Compound, Space group, Case, Functional, Remark, Ionization potential [eV], experimental value
monoclinic NbVO5, Cm, "(010) face, 5.6-Å-thick slab", DFT-LDA, -, 7.49, -
rhombohedral NaAgClBr, R3m, "(11-20) face, 8.1-Å-thick slab", GGA-PBE, -, 5.56, -
wurtzite InP, P63mc, "(10-10) surface, 10.9 Å film", DFT-LDA, -, 5.25, InP (F-43m): ionisation energy 5.7 eV (photoemission threshold)
tetragonal MgTaNbO6, P-42_1m, "(101) face, 8.4-Å-thick slab", DFT-LDA, -, 8.03, -
hexagonal BN (boron nitride), P-6m2, "two-dimensional (2D) nanosheet, 2 layers thick", r2SCAN+rVV10, doubtful, 6.09, -
corundum-type indium sesquioxide, R-3c, "(0001) face, 4.9-Å-thick slab", GGA-PBE, -, 5.63, In2O3 (Ia-3): ionisation energy 8.15 eV
rhombohedral ordered GaP0.4As0.4Sb0.2, R3m, "(11-20) face, 4.1-Å-thick slab", DFT-LDA, -, 5.42, -
monoclinic ordered Hf0.5Zr0.5O2, P2_1/m, "(010) face, 7.2-Å-thick slab", HSE06@PBE, -, 7.17, -
GeSi2C2Sn, P3m1, "(11-20) surface, 5.2 Å film", PBE+D3(BJ), -, 4.58, -
monoclinic PtSSe, P2_1/m, "two-dimensional (2D) nanosheet, 2 layers thick", DFT-LDA, -, 5.57, -
diamond (carbon), -, "(111) face, 8.2-Å-thick slab passivated with hydrogen", DFT-LDA, -, 3.92, -
orthorhombic MgGeO2, Pnma, "(001) face, 10.1-Å-thick slab", optB88-vdW, -, 5.79, -